DFT results

Within r2SCAN meta-GGA, TiTaSi4 (space group C2/m, monoclinic) is found to have a mean atomic volume of 15 A^3/atom.
Within SevenNet-l3i5 (machine-learned potential), YCo3NiB (space group P6/mmm, hexagonal) is found to have a shear modulus (VRH average) of 55.13 GPa, a Hill-averaged Young's modulus of 149.2 GPa, an elastic stiffness constant C11 of 236.4 GPa, an elastic stiffness constant C12 of 144.3 GPa, an elastic stiffness constant C13 of 123.9 GPa and an elastic stiffness constant C33 of 274.4 GPa.
A (010)-oriented surface of BaSeS (space group Cc, monoclinic) (4.9 Å thick film) was studied in PBE0@PBE, where its ionization potential (IP) equals 6.3 eV.
Ba2ZrTiO6 (space group Fm-3m, cubic) was studied in MACE-MPA-0 (machine-learned potential), where its E_f equals -3.3 eV per atom.
Sc4HfZrO10 (space group Amm2, orthorhombic) was studied in r2SCAN meta-GGA, where its E_f equals -3.9 eV per atom.
The (100) surface of Nb3Ga2 (space group P4/mbm) (3.5 Å film) was studied in DFT (PBE), where its N(E) within ~0.2 eV of E_F equals 1.012 states/eV per atom.
Within DFT (PBE), Rb2SnBr3I3 (space group Fmm2, orthorhombic) (remark: doubtful: the gap is so narrow that the bands may be inverted) is found to have an electron effective mass m* of 0.22 m₀.
Within DFT (PBE), a (001)-oriented surface of ReSTe (space group F-43m, cubic) (5.1 Å thick film) is found to have an average nearest-neighbor distance of 2.469 Å, a slab thickness d between the centres of the outermost atoms of 3.382 Å and a minimum atomic pair distance r_min of 2.314 Å.
Pb substituting for P (site 1 of 2) in a sheet of AgP2BiS6 (1 in 6) was studied in DFT (PBEsol) (remark: doubtful), where its net magnetic moment of the simulation cell (spin only) equals 0.420 μ_B and its max. atomic spin moment m_s equals 0.028 μ_B.
Within DFT-LDA, a (110)-oriented surface of B3 zinc oxide (6.4 Å thick film) (remark: doubtful: it includes the strain energy of another functional's geometry) is found to have a surface energy γ of 1.2 J/m^2.
A (001)-oriented surface of W2Mo (space group I4/mmm, tetragonal) (18.9 Å thick film) was studied in DFT (PBEsol), where its work function φ equals 4.2 eV.
HfTiMoN3 (space group Pm, monoclinic) was studied in DFT (PBE), where its N(E) within ~0.4 eV of E_F equals 0.352 states/eV per atom.
Within WC, a (11-20)-oriented surface of BAlNP (space group R3m, rhombohedral) (6.3 Å thick film) is found to have an electron affinity (EA) of 3.9 eV.
A sheet of CdTeMoO6 (space group P-421m) (2 layers) was studied in r²SCAN+D3(BJ), where its cleavage energy equals 0.6 J/m^2.
The (11-20) surface of Sc3C2F (space group P-3m1) (9.9 Å film) was studied in rSCAN (remark: doubtful: it includes the strain energy of another functional's geometry), where its surface energy γ equals 2.2 J/m^2.
Within DFT (PBEsol), the neutral N_C defect (next to 3 Hf and 3 Zr) in Hf2Zr2C3N (space group R-3m, rhombohedral) (32-atom supercell) is found to have an average nearest-neighbor outward relaxation at the defect site of 0.007 Å and a largest atomic shift in the host crystal of 0.026 Å.